| Compound | Symmetry | System | Theory | Result |
|---|---|---|---|---|
| Ca6GaAu7 | R3 | close pair | hybrid DFT (HSE06) | electronic density of states near the Fermi level (within about 0.4 eV) 0.377 states/eV per atom |
| PbSnRu | Ima2, orthorhombic | - | BLYP | electronic density of states near the Fermi level (within about 0.4 eV) 0.955 states/eV per atom; E_mix (ref. RuSn2 and RuPb2, both I4/mcm) 14.36 meV atom⁻¹ |
| AlRhRuTi | F-43m, cubic | Zn on the Al site, 1 in 8 | vdW-DF-cx | electronic density of states near the Fermi level (within about 0.4 eV) 0.256 states/eV per atom |
| Ti6C5F | C2/m, monoclinic | O on the C site (site 2 of 3), 1 in 20 | HISS | electronic density of states near the Fermi level (within about 0.4 eV) 0.241 states/eV per atom |
| RhY3Si3 | P-1, triclinic | Ag on the Rh site, 1 in 4 | r2SCAN+SOC | electronic density of states near the Fermi level (within about 0.4 eV) 0.533 states/eV per atom |
| Sc5SiS5 | C2/m, monoclinic | Y on the Sc site (site 1 of 3), 1 in 20 | DFT (PBEsol) | electronic density of states near the Fermi level (within about 0.4 eV) 0.215 states/eV per atom |
| LaAlGe2 | P-3m1 | - | hybrid DFT (HSE06) | electronic density of states near the Fermi level (within about 0.4 eV) 0.292 states/eV per atom; Voigt–Reuss–Hill shear modulus 31.45 GPa; Hill Young's modulus E_H 82.23 GPa; elastic constant C11 106.6 GPa; elastic constant C12 61.00 GPa; elastic constant C13 46.20 GPa |
| CoRhIrRu2 | C2/c, monoclinic | - | DFT (r2SCAN) | electronic density of states near the Fermi level (within about 0.4 eV) 1.016 states/eV per atom; spin polarization ratio near the Fermi energy -7.80 %; highest spin magnetic moment among all atomic sites 1.603 μ_B |